DFT results

* Sr2TiBiS6 (R-3): MACE-MPA-0 (machine-learned potential) bulk elastic modulus 54 GPa